Computed values

[GGA-PBEsol] ordered In₀.₅Al₀.₂₅Ga₀.₂₅P(010) [Cm], film thickness 10.1 Å (remark: doubtful: it includes the strain energy of another functional's geometry): surface energy σ = 0.79 J m-2
[GGA-PBEsol] wurtzite AlAs [P63mc], (10-10) surface, 10.4 Å film: surface energy σ = 0.71 J m-2